Calculated properties

Within r²SCAN with HSE06 band edges, an ErSi/c-BN(001) Schottky contact (remark: this method failed its lab check; 4f levels left out) is found to have a Schottky barrier height for electrons of 3.47 eV and a Schottky barrier height for holes of 2.31 eV.
PtAl2 on O-terminated diamond(110) was studied in r²SCAN with HSE06 band edges (remark: this method failed its lab check), where its Schottky barrier height for electrons equals 3.72 eV and its Schottky barrier height for holes equals 1.58 eV.
Within r²SCAN+rVV10 with HSE06 band edges, Pt(001)/Ti-terminated CaTiO₃(010) is found to have a Schottky barrier height for electrons of 1.23 eV.
Within r²SCAN+rVV10 with HSE06 band edges, P21/m HfTe3(001) on C2/m Ga2O3(100) (remark: this method failed a lab check: a barrier's change between two metals on one substrate) is found to have a Schottky barrier height for electrons of 1.12 eV and a Schottky barrier height for holes of 3.04 eV.
Within r²SCAN+rVV10 with HSE06 band edges, single-layer ZrS₂ in contact with Ta(100) (remark: the sheet didn't stay whole; this method failed a lab check: a barrier's change between two contacts, against spectra) is found to have a Schottky barrier height for electrons of 0.643 eV and a Schottky barrier height for holes of 1.343 eV.
Within r²SCAN+rVV10 with HSE06 band edges, I4/mcm CuAl2(211) on P21/c LaTaO4(011) (remark: this method failed a lab check: a barrier's change between two metals on one substrate) is found to have a Schottky barrier height for electrons of 0.51 eV and a Schottky barrier height for holes of 4.49 eV.
single-layer MoSSe (S side down) in contact with 1T-TaS₂ was studied in r²SCAN+rVV10 with HSE06 band edges (remark: this method failed a lab check: a barrier's change between two contacts, against spectra), where its Schottky barrier height for electrons equals 0.815 eV and its Schottky barrier height for holes equals 1.132 eV.
Rh(001)/MgSiN₂(100) was studied in r²SCAN+rVV10 with HSE06 band edges, where its Schottky barrier height for electrons equals 3.34 eV.
a PtIn₂/AlGaAs₂(001) Schottky contact was studied in r²SCAN with HSE06 band edges (remark: this method failed its lab check), where its Schottky barrier height for electrons equals 0.97 eV and its Schottky barrier height for holes equals 0.77 eV.
an I4/mcm Mo₂B(101) contact on I4/mmm Ba₄As₂O(110) was studied in r²SCAN+rVV10 with HSE06 band edges (remark: this method failed a lab check: a barrier's change between two metals on one substrate), where its Schottky barrier height for electrons equals 0.26 eV and its Schottky barrier height for holes equals 0.88 eV.
a P6₃/mmc Hf(0001) contact on R3̄ ZnSnF₆(011̄2) was studied in r²SCAN+rVV10 with HSE06 band edges (remark: this method failed a lab check: a barrier's change between two metals on one substrate), where its Schottky barrier height for electrons equals 0.20 eV and its Schottky barrier height for holes equals 6.13 eV.
Zr2Si on Si(001), with segregated Li was studied in r²SCAN with HSE06 band edges (remark: this method failed its lab check), where its Schottky barrier height for electrons equals 0.34 eV and its Schottky barrier height for holes equals 0.78 eV.
a ZrBi/SiGe(110) Schottky contact was studied in r²SCAN with HSE06 band edges (remark: this method failed its lab check), where its Schottky barrier height for electrons equals 0.37 eV and its Schottky barrier height for holes equals 0.67 eV.
TiN(001)/ZnAl₂O₄(001) was studied in r²SCAN+rVV10 with HSE06 band edges, where its Schottky barrier height for electrons equals 1.37 eV.
CoSi on Si(001), with segregated Ga was studied in r²SCAN with HSE06 band edges (remark: this method failed its lab check), where its Schottky barrier height for electrons equals 0.68 eV and its Schottky barrier height for holes equals 0.44 eV.
Within r²SCAN+rVV10 with HSE06 band edges, a Pm3̄n Mo₃Ga(110) contact on Amm2 BaTiO₃(010) (remark: this method failed a lab check: a barrier's change between two metals on one substrate) is found to have a Schottky barrier height for electrons of 0.11 eV and a Schottky barrier height for holes of 3.40 eV.
Ir(111)/Cu₂O(111) was studied in r²SCAN+rVV10 with HSE06 band edges, where its Schottky barrier height for electrons equals 1.19 eV.
Within r²SCAN with HSE06 band edges, BaGe6 on Si(110) is found to have a Schottky barrier height for electrons of 0.71 eV and a Schottky barrier height for holes of 0.41 eV.
single-layer h-BN in contact with TiS₂ was studied in r²SCAN+rVV10 with HSE06 band edges, where its Schottky barrier height for electrons equals 4.766 eV and its Schottky barrier height for holes equals 0.855 eV.
a Fm3̄m CoSi₂(111) contact on F4̄3m ZnSe(110) was studied in r²SCAN+rVV10 with HSE06 band edges (remark: this method failed a lab check: a barrier's change between two metals on one substrate), where its Schottky barrier height for electrons equals 0.73 eV and its Schottky barrier height for holes equals 1.61 eV.
a P3̄1m Ta₂N(112̄1̄) contact on P3̄m1 AgScSe₂(101̄2) was studied in r²SCAN+rVV10 with HSE06 band edges (remark: this method failed a lab check: a barrier's change between two metals on one substrate), where its Schottky barrier height for electrons equals 0.27 eV and its Schottky barrier height for holes equals 1.08 eV.
a Fm3̄m Cu(111) contact on R3c LiTaO₃(112̄0) was studied in r²SCAN+rVV10 with HSE06 band edges (remark: this method failed a lab check: a barrier's change between two metals on one substrate), where its Schottky barrier height for electrons equals 1.07 eV and its Schottky barrier height for holes equals 4.18 eV.
Within r²SCAN with HSE06 band edges, a ZrSi₂/Si(110) Schottky contact, with S segregation (remark: this method failed its lab check) is found to have a Schottky barrier height for electrons of 0.55 eV and a Schottky barrier height for holes of 0.57 eV.
Ge covered by a-Al₂Ti₂O₇ was studied in r²SCAN with hybrid band edges (remark: a learned potential made the glass; this method failed its lab check), where its electron tunneling barrier equals 1.716 eV and its hole tunneling barrier equals 3.236 eV.